DFT results

AlIn2Sb3 (I-4m2) by PET-MAD-S 1.6+D3(BJ) (machine-learned potential) => cell volume per atom 32.5 A^3/atom
PbFCl-type SrFI by GLLB-SC => theoretical band gap Eg 7.26 eV
VP (P63/mmc) by PBE => D(E) averaged from about 0.2 eV below to about 0.2 eV above EF 1.013 states/eV per atom
hexagonal LiO (P63/mmc), -3% (11-20) biaxial strain by PBEsol => (11-20) out-of-plane strain 1.369 %